Calculated properties

Crystal, Space group, Case, Method, Remark, Result
SnGeS4, I-4, "+4.5% biaxial strain in (100), no Poisson relaxation", sX-LDA, -, calculated lowest direct band-gap energy E_dir 2.804 eV; energy difference ΔE with respect to the unstrained lattice 22.09 meV per atom; mean in-plane stress σ∥ (positive = tensile) 2.571 GPa
PdAg2, P-3m1, -, r2SCAN, -, formation enthalpy -0.06 eV/atom
HgSnF6, R-3, -, SCAN+rVV10, -, calculated band gap 2.98 eV
Zr4Si2CN, P-3m1, fixed Ti4Si2CN cell, HSE06, -, calculated band gap 0.00 eV
InGaAl2N4, R-3m, +2% biaxial strain in the (0001) plane, HSE06, -, calculated lowest direct band-gap energy E_dir 3.438 eV
ZrTiZnGa, I-4m2, -, HSE03+SOC, -, DOS within ~0.2 eV of EF 0.677 states/eV per atom; mean magnitude of the group velocity on the Fermi surface 3.510 10⁵ m/s
Cu2HgGeTe2SSe, Cm, "+2.4% uniaxial strain along [001], other dimensions held", r2SCAN, -, DOS within ~0.2 eV of EF 0.071 states/eV per atom; energy difference ΔE with respect to the unstrained lattice 4.092 meV per atom; axial stress under uniaxial loading (tensile positive) 2.153 GPa
Ca2ZnNi2, Immm, -, LDA, -, V/N 17.6 Å3/atom
MnCoNi10, C2/m, -, MEAM (force field), -, lowest zone-centre optic mode frequency (negative when imaginary) 150.6 1/cm
Ag4OBrI, I4mm, -, HSE06, -, formation enthalpy -0.24 eV/atom
BaSr3SbBr5, Imm2, -2.4% (010) biaxial strain, PBEsol, -, V/N 35.1 Å3/atom
Nb2RuMo2, I4/mmm, -, HSE06, doubtful: it includes the strain energy of another functional's geometry, formation enthalpy -0.24 eV/atom
Ru3As2, P-3m1, -, RPA@r2SCAN, doubtful: it includes the strain energy of another functional's geometry, formation enthalpy -0.09 eV/atom
ZrPt2O6, P-31m, -, r2SCAN, without LO-TO splitting, highest optical phonon frequency at Γ 744 1/cm
Pb3Sn2SeTe4, I4mm, "+2.4% strain along [100], no Poisson relaxation", r2SCAN+rVV10, -, calculated band gap 0.22 eV
In2GaAlO6, P-6m2, +2.4% (0001) biaxial strain, PBEsol, without LO-TO splitting, highest optical phonon frequency at Γ 734 1/cm